Sr2MnBr6 (R-3) by r2SCAN+rVV10 -> maximum local spin moment 4.517 μ_B
F$_{6}$NaNiTl$_{2}$ (No. 139), constrained to the NaPdTl$_{2}$F$_{6}$ lattice by HSE06 hybrid DFT -> maximum local spin moment 0.880 μ_B
BaI$_{4}$V (No. 10) by DFT-LDA -> maximum local spin moment 2.512 μ_B
C$_{12}$H$_{12}$Br$_{2}$Cl$_{2}$CuN$_{2}$ (No. 2), (001)-plane biaxial strain: +3% by DFT-LDA -> maximum local spin moment 0.437 μ_B
Mo2Ta2S5Te3 (P3m1) by rSCAN -> maximum local spin moment 0.404 μ_B
LaCmBr3Cl3 (P-6), +3% uniaxial strain along [11-20] by MVS -> maximum local spin moment 6.579 μ_B
cubic perovskite BaRuO3 (Pm-3m), at 12 GPa by HSEsol -> maximum local spin moment 1.332 μ_B
GdNaSe$_{2}$ (No. 166) by PBEsol+SOC -> maximum local spin moment 6.731 μ_B, largest absolute orbital contribution to an atom's magnetic moment 0.044 μ_B
Mn3NbZn8 (P3m1) by vdW-DF2 (remark: doubtful: the result may owe much to the strain of another method's geometry) -> maximum local spin moment 3.471 μ_B
francium chromium telluride FrCrTe2 (R-3m, rhombohedral) by TASK -> maximum local spin moment 3.756 μ_B
MnS$_{2}$ (No. 186), ↑↓↑↓ spin order by r2SCAN+rVV10 -> maximum local spin moment 3.163 μ_B, energy relative to the solution from a ferromagnetic initial guess 2.209 meV per Mn atom [experiment: MnS2 (pyrite, Pa-3): ordered moment 5 μB (for Mn)]
CoInAlSe4 (I-4) by PBEsol+SOC -> maximum local spin moment 2.232 μ_B, largest absolute orbital contribution to an atom's magnetic moment 0.183 μ_B